Calculated properties

DFT (r2SCAN) gives orthorhombic In$_2$HgPtPd$_2$ (#26) a magnetic moment of 0.0 μB/atom.
DFT (r2SCAN) predicts that a (01$\bar{1}$8) slab of nitratine (sodium nitrate) (#167) has a surface energy of 0.3 J/m2.
DFT (PBEsol) predicts that TiV3B4 (Pmm2) has a bulk modulus of 269 GPa.
r²SCAN+rVV10 predicts that orthorhombic CuKS (#63) has a volume of 26 Å³/atom.
DFT (r2SCAN) predicts that ThZr2GeO8 (C2) has a volume of 12 Å³/atom.
Boltzmann equation in PET-MAD, on a structure that the potential relaxed and DFT didn't gives rhombohedral WSc$_6$O$_{12}$ (#148) (temperature: 300) a mean lattice thermal conductivity at 300 K by the Boltzmann equation in a learned potential of 7.36 W/(m K), a lattice thermal conductivity in its best direction at 300 K by the Boltzmann equation in a learned potential of 7.75 W/(m K), a lattice thermal conductivity in its worst direction at 300 K by the Boltzmann equation in a learned potential of 6.59 W/(m K), a ratio of the best direction's lattice thermal conductivity to the worst's at 300 K by the Boltzmann equation in a learned potential of 1.18, a mean lattice thermal conductivity with one isotope of each element at 300 K by the Boltzmann equation in a learned potential of 7.37 W/(m K) and a mean width of the phonons, as a share of their frequency, at 300 K by the Boltzmann equation in a learned potential of 1.79 %.
r²SCAN, from the optical spectrum predicts that rhombohedral CoFe$_3$Pa$_2$ (#166) has a plasma energy of the free electrons of 2.35 eV.
DFT (r2SCAN) predicts that tetragonal WAl$_2$N$_4$ (#122) has a bulk modulus of 191 GPa.
DFT (r2SCAN) gives HfP2O7 (P21/c) an electronic permittivity of 2.68, a lowest optical vibration at Γ of 58 cm⁻¹ and a highest vibration at Γ, with the longitudinal shift of 1278 cm⁻¹.
Measurements on Zr (α (hcp), P63/mmc) find a mean surface energy of 1.9 J/m². r²SCAN+D4 predicts that a (20$\bar{2}$3) slab of hcp zirconium has a surface energy of 1.9 J/m2.
strained cells' stresses (r²SCAN) predicts that cadmium gallate spinel (temperature: 300, bands: hse06, carriers: electrons, doping: 19) has a longitudinal modulus, as AMSET was given it of 260 GPa.
In experiments on NaVO3 (β, metamunirite, Pnma), the density is 2.92 g/cm³ (calculated from unit cell, X-ray). DFT (r2SCAN) predicts that NaVO3 (R3c) has a density of 3.78 g/cm³, an energy above competing phases of 64 meV/atom and a cohesive energy of 5.29 eV/atom.
r²SCAN+rVV10 gives Pb3Bi3InTe8 (R-3m) a formation energy of -0.3 eV/atom.
DFT (r2SCAN) gives hexagonal NbZr$_6$S$_8$ (#187) a volume of 19 Å³/atom.
r²SCAN+rVV10 gives the (001) surface of Mg4Ag3AuSb4 (I-4c2) a surface energy of 0.7 J/m2.
hybrid DFT (HSE06) gives rhombohedral BiTmO$_3$ (#161) a formation energy of -2.4 eV/atom.
hybrid DFT (HSE06) gives BeZn8As6 (Cmm2) a theoretical band gap of 0.6 eV.
DFT (r2SCAN) gives Mg2PdAg (Fm-3m) a width of the hyperbolic range of photon energy of 0.00 eV, a chroma C* of 18, a lightness L* of 86, a redness a* of 16, a yellowness b* of 9 and a least plasma energy over polarisations of 8.31 eV.
Boltzmann equation in r²SCAN+U gives monoclinic Ba$_3$WO$_6$ (tribarium tungstate) (#14) (temperature: 300) a mean lattice thermal conductivity at 300 K by the Boltzmann equation in r2SCAN+U of 0.81 W/(m K), a lattice thermal conductivity in its worst direction at 300 K by the Boltzmann equation in r2SCAN+U of 0.70 W/(m K), a ratio of the best direction's lattice thermal conductivity to the worst's at 300 K by the Boltzmann equation in r2SCAN+U of 1.37, a mean width of the phonons, as a share of their frequency, in r2SCAN+U at 300 K of 6.2 % and a share of the lattice thermal conductivity that is tunnelling between modes in r2SCAN+U at 300 K of 55 %.
r²SCAN, intrinsic part, bands filled at 300 K gives trigonal W$_2$Ta (#165) a spin Hall conductivity in r2SCAN of -1111 ħ/e S/cm and a spin Hall conductivity in r2SCAN with the spin along its own flow of 234 ħ/e S/cm.
Boltzmann equation in r²SCAN+rVV10 gives hexagonal SnTiRu$_2$ (#194) (remark: without scattering by electrons; metallic, and in good metals electrons carry most of the heat; the lattice part leaves out scattering by electrons, so may be too high) a ratio of the best direction's lattice thermal conductivity to the worst's at 300 K by the Boltzmann equation in r2SCAN of 1.18, a lattice thermal conductivity in its worst direction at 300 K by the Boltzmann equation in r2SCAN of 3.58 W/(m K) and a mean lattice thermal conductivity in r2SCAN with dispersion forces at 300 K of 4 W/(m K).
r²SCAN+D3 gives rhombohedral ZrBiTe$_3$ (#160) (remark: the magnetic order is undecided) a largest atomic moment of 0.19 μB, a magnetisation of 0.03 T, a size of the spin polarisation at Fermi level of 33 % and a lead of parallel spins over the best other order of 3 meV per magnetic atom.
AMSET without the carriers' screening of phonons (r²SCAN's bands fitted to HSE06's, with spin-orbit coupling) predicts that PdBr2 (Pnnm) (temperature: 600, bands: hse06, carriers: electrons, doping: 19) has a rate at which polar phonons scatter electrons in the pure crystal at 600 K of 124.2 per ps and a Seebeck coefficient with 10¹⁹ electrons per cm³ at 600 K by AMSET of -648 μV/K.
r²SCAN+D4 gives tetragonal Bi$_2$NbHf (#99) a formation energy of -0.2 eV/atom.